Calculated properties

Calculations on Al2Ga2Te2SeS (P3m1) with vdW-DF-cx (remark: doubtful: it includes the strain energy of another functional's geometry) yield an enthalpy of mixing ΔH_mix from the P3m1 end members Ga₄Te₂SeS and Al₄Te₂SeS of 30.80 meV/atom.
With r²SCAN+rVV10, we obtain for Al₃GaTe₂SeS (P3m1, #156) (remark: doubtful: it includes the strain energy of another functional's geometry) an enthalpy of mixing ΔH_mix from the P3m1 end members Ga₄Te₂SeS and Al₄Te₂SeS of -26.66 meV/atom.